DFT results

- perovskite GdScO3, (121) slab, O termination above 2 O, O and O: r2SCAN meta-GGA outward shift δz of outer O atoms with respect to mid-slab -0.17 angstrom
- C4H4BrN2NaO3 (space group C2/c), substitutional fluorine impurity at the oxygen site, at (0.15, 0.36, 0.86), Wyckoff 8f, μ_i from equilibrium with the crystal's decomposition phases: r2SCAN+rVV10 with HSE06 band edges defect formation energy at mid-gap 2.27 eV
- BaSr2Zn2Si2 (space group R-3m): r2SCAN+rVV10 volume 29.8 A^3/atom
- Rb3MnH5 (space group I4/mcm), (101) slab, half a plane of H termination above H and Rb, from the bulk band edges: HSE06 hybrid DFT electron affinity 1.02 eV
- Si, silver interstitial: HSE06 hybrid DFT (0/+) CTL above the VBM 1.12 eV, (0/+) CTL below the CBM 0.03 eV
- EuSn (space group Cmcm), (110) slab, Eu termination above Sn: r2SCAN meta-GGA direction-averaged surface stress (tensile positive) 0.1 N/m
- Rb2NaHoF6 (space group I4/m), hydrogen interstitial, under the most favorable growth conditions for the defect: r2SCAN with HSE06 band edges energy of formation for net charge +1 with the electron chemical potential at the VBM -3.49 eV, energy of formation for net charge 0 with the electron chemical potential at the VBM 3.40 eV, energy of formation for net charge -1 with the electron chemical potential at the VBM 8.83 eV
- BaSrMgSbP (space group Cmc2_1), (130) slab, Sr termination above Mg, from the bulk band edges: HSE06 hybrid DFT ionisation energy 3.16 eV
- ordered zinc-blende In0.5Ga0.5As, Mn_i migration, q = +2, unpaired electrons: 5: RPA+ on r2SCAN's orbitals E_mig (within the (0 0 1) plane) 0.76 eV
- Ti2Sc2Co4Ge7 (space group I4/mmm), disordered solid solution: r2SCAN meta-GGA volume 14.3 A^3/atom
- Ga3AlN4 (space group Cm), Mg on Ga's site, site 2a at 0.25 0 0.58: r2SCAN with HSE06 band edges (remark: further charges may be stable) (−/0) CTL above the VBM 0.59 eV, (−/0) CTL below the CBM 3.13 eV
- GeAs2O4 (space group P21/c), Se on As's site, site 4e at 0.38 0.14 -0.0: DD-RSH-CAM (−/+) CTL above the VBM 2.50 eV, (−/+) CTL below the CBM 2.49 eV, (3−/−) CTL above the VBM 2.55 eV, (3−/−) CTL below the CBM 2.45 eV